Simulation summary

| Crystal | Space group | Case | Theory | Theoretical band-gap energy [eV] |
|---|---|---|---|---|
| (101)-oriented tetragonal CoCuSn4 surface | P4/mmm, no. 123 | d_slab = 14.4 Å | PBEsol | 0.00 |
| (001)-oriented monoclinic Pd3Ag2Sn surface | P2/m, no. 10 | d_slab = 6.9 Å | rev-vdW-DF2 | 0.00 |